DFT results

Within r2SCAN, Zr2InN in P63/mmc is found to have a mean atomic volume of 17.5 Å3/atom.
B2 Ga1 Ir5 Mg2 in P4/mbm, no. 127 was studied in r2SCAN, where its mean atomic volume equals 12.9 Å3/atom.